At the r²SCAN level, Cu7ZnSi2 (#139) shows a σ_abs/V for a small spherical nanoparticle in water at λ = 400–700 nm of 31 μm²/μm³ and a σ_abs/V for a small spherical nanoparticle in water at λ = 700–1350 nm of 1.8 μm²/μm³. According to r²SCAN+rVV10, LaZnInSe3 (Cmcm) has a magnitude of e²qQ/h at the Zn site of 10.1 MHz, a highest NQR transition frequency for Zn of 3.02 MHz, an electric field gradient (EFG) V_zz at indium nuclei of -1.82 ×10²¹ V/m², an In quadrupolar asymmetry parameter η_Q of 0.37, a magnitude of e²qQ/h at the In site of 33.9 MHz and a highest NQR transition frequency for In of 5.59 MHz. According to r²SCAN, SrPdO2 (Cmme) has an unscreened Drude plasma energy of 1.82 eV, a minimum principal-axis bare plasma energy ħω_p,min of 0.67 eV, a lowest plasmon frequency of 1.12 eV, a width of the transparent window on the high-energy side of the plasmon of 0.00 eV, an opaque-surface solar absorptance α_sol of 73 % and a T_vis of a 10 nm film of 79 %. According to r²SCAN+U, CsZnVP6O18 (#1) has a heat of formation of -2.44 eV/atom. According to r²SCAN, YSnO2N (#185) has a theoretical minimum direct band gap with spin-orbit coupling of 2.35 eV. According to r²SCAN, Zr3Fe3CuGe2 (#189) has a σ_abs/V for a small spherical nanoparticle in water at λ = 400–700 nm of 13 μm²/μm³ and a σ_abs/V for a small spherical nanoparticle in water at λ = 700–1350 nm of 5.1 μm²/μm³. According to r²SCAN, Ba2Sr3Si7 (#189) has a shear modulus μ of 32.8 GPa, a Young's modulus of 80.9 GPa, a Poisson coefficient of 0.23, a crystallographic density D_x of 3.82 g/cc, an incompressibility K of 50.4 GPa and an A^U of 0.05. At the r²SCAN level, CsZn4SbO7 (#186) shows a hole effective mass in the ab plane of 2.5 m_0 and a m*_h,∥c of 10 m_0.